Calculated properties

Ag3CsRb2Sb2 (R-3m, rhombohedral); r²SCAN+rVV10; electric field gradient Vzz at Cs -2.11 ×10²¹ V/m²; Cs quadrupolar asymmetry parameter ηQ 0.00; size of the Cs NMR quadrupolar coupling CQ 0.175 MHz; highest NQR transition frequency for Cs 0.037 MHz; electric field gradient Vzz at Rb 3.35 ×10²¹ V/m²; Rb quadrupolar asymmetry parameter ηQ 0.00